NiCoSrBaO6 (F-43m) by DFT-PBEsol => elastic tensor component C44 102.0 GPa, maximum spin magnetic moment on a single atom 1.826 μB, Poisson's ratio from the Hill-averaged bulk and shear moduli 0.321, polycrystalline longitudinal sound velocity 6.203 km/s, vt (polycrystal) 3.185 km/s, elastic Debye temperature θD 474.7 K
ZrAuAl (F-43m) by DFT-PBEsol => elastic tensor component C44 65.68 GPa, Poisson's ratio from the Hill-averaged bulk and shear moduli 0.305, polycrystalline longitudinal sound velocity 4.894 km/s, vt (polycrystal) 2.592 km/s, elastic Debye temperature θD 315.8 K
ordered CaCd0.5Zn0.5Te2 (I-4) by PET-OMAD-S (machine-learned potential) => elastic tensor component C44 10.62 GPa, Poisson's ratio from the Hill-averaged bulk and shear moduli 0.419, polycrystalline longitudinal sound velocity 3.034 km/s, vt (polycrystal) 1.133 km/s, elastic Debye temperature θD 115.4 K
GaIn2AsSb2 (I-4m2) by PET-MAD-S 1.6 (machine-learned potential) => elastic tensor component C44 33.24 GPa, Poisson's ratio from the Hill-averaged bulk and shear moduli 0.283, Vickers hardness predicted by an empirical model 3.676 GPa, polycrystalline longitudinal sound velocity 3.802 km/s, vt (polycrystal) 2.091 km/s, elastic Debye temperature θD 221.6 K
KLaO2 (P63/mmc) by SevenNet-0 (machine-learned potential) => elastic tensor component C44 15.30 GPa, Poisson's ratio from the Hill-averaged bulk and shear moduli 0.313, polycrystalline longitudinal sound velocity 4.757 km/s, vt (polycrystal) 2.482 km/s, elastic Debye temperature θD 309.7 K
VTi7C4 (R3m) by MACE-MPA-0 (machine-learned potential) => elastic tensor component C44 47.61 GPa, Poisson's ratio from the Hill-averaged bulk and shear moduli 0.304, polycrystalline longitudinal sound velocity 6.859 km/s, vt (polycrystal) 3.638 km/s, elastic Debye temperature θD 514.2 K
In3As2P (I-4m2) by DFT-PBEsol => elastic tensor component C44 37.20 GPa, Poisson's ratio from the Hill-averaged bulk and shear moduli 0.295, Vickers hardness predicted by an empirical model 4.218 GPa, polycrystalline longitudinal sound velocity 4.246 km/s, vt (polycrystal) 2.289 km/s, elastic Debye temperature θD 252.8 K
chalcopyrite InCuS2 by PET-OMAD-S (machine-learned potential) => elastic tensor component C44 34.73 GPa, Poisson's ratio from the Hill-averaged bulk and shear moduli 0.360, polycrystalline longitudinal sound velocity 4.594 km/s, vt (polycrystal) 2.147 km/s, elastic Debye temperature θD 261.9 K [experiment: Debye temperature 273 K (T -> 0 K)]
TaLaSr2O6 (R-3) by SevenNet-0 (machine-learned potential) => elastic tensor component C44 36.59 GPa, Poisson's ratio from the Hill-averaged bulk and shear moduli 0.324, polycrystalline longitudinal sound velocity 5.207 km/s, vt (polycrystal) 2.658 km/s, elastic Debye temperature θD 355.0 K
Pt2HfMg (Fm-3m) by DFT-PBEsol => elastic tensor component C44 74.52 GPa, Poisson's ratio from the Hill-averaged bulk and shear moduli 0.384, polycrystalline longitudinal sound velocity 3.964 km/s, vt (polycrystal) 1.719 km/s, elastic Debye temperature θD 226.1 K
ordered Sr0.5Ca0.5Al0.5Ga0.5 (F-43m) by DFT-PBEsol => elastic tensor component C44 38.88 GPa, direction-averaged Drude plasma frequency 4.803 eV, direction-averaged ρλ 14.84 10⁻¹⁶ Ω m², Poisson's ratio from the Hill-averaged bulk and shear moduli 0.234, polycrystalline longitudinal sound velocity 4.386 km/s, vt (polycrystal) 2.586 km/s
TiOs2Pb (Fm-3m) by DFT-PBEsol => elastic tensor component C44 101.1 GPa, Poisson's ratio from the Hill-averaged bulk and shear moduli 0.322, polycrystalline longitudinal sound velocity 4.687 km/s, vt (polycrystal) 2.401 km/s, elastic Debye temperature θD 317.6 K
AlHg2CuSe4 (I-4) by DFT-PBEsol => elastic tensor component C44 28.61 GPa, Poisson's ratio from the Hill-averaged bulk and shear moduli 0.349, polycrystalline longitudinal sound velocity 3.604 km/s, vt (polycrystal) 1.734 km/s, elastic Debye temperature θD 199.2 K
Rb2Ca2SbBi (P4mm) by SevenNet-0 (machine-learned potential) (remark: doubtful: it relaxed to a cell whose proportions differ from the given one's by over 8%) => elastic tensor component C44 7.71 GPa, Poisson's ratio from the Hill-averaged bulk and shear moduli 0.302, polycrystalline longitudinal sound velocity 2.697 km/s, vt (polycrystal) 1.438 km/s, elastic Debye temperature θD 136.1 K
Ga2In2NSb3 (P3m1) by PET-OMAD-S (machine-learned potential) => elastic tensor component C44 18.50 GPa, Poisson's ratio from the Hill-averaged bulk and shear moduli 0.335, Vickers hardness predicted by an empirical model 2.999 GPa, polycrystalline longitudinal sound velocity 3.683 km/s, vt (polycrystal) 1.835 km/s, elastic Debye temperature θD 206.0 K
HfSc2N2 (R-3m) by PET-MAD-S 1.6 (machine-learned potential) => elastic tensor component C44 39.47 GPa, Poisson's ratio from the Hill-averaged bulk and shear moduli 0.254